Simulation summary

HfPd3Te7Se in P3m1, substitutional P on the Te site (site 2 of 7), 1 out of 21 by DFT (r2SCAN) (remark: doubtful: it includes the strain energy of another functional's geometry) → substitution energy E_sub 0.78 eV
Ba2As in I4/mmm, Pb substituting for As, 1 in 10 by hybrid DFT (HSE06) → substitution energy E_sub 1.19 eV
SrReO3 (strontium rhenium oxide) in C2/m, substitutional Sb on the Re site, 1 out of 6 by DFT (r2SCAN) → substitution energy E_sub 2.25 eV
NbWS4 (niobium tungsten sulfide) in Cm, substitutional Ta on the Nb site (site 1 of 2), 1 out of 6 by HSE06+D3(BJ) → substitution energy E_sub -0.05 eV